First-principles data

## BaSrTe₄O₁₂ [Amm2]
MACE-MPA-0 (machine-learned potential) results
remark: doubtful: the cell and its end members may not have kept one structure
ΔE_mix vs. Cmcm BaTe₂O₆ and Cmcm SrTe₂O₆: 0.711 meV atom⁻¹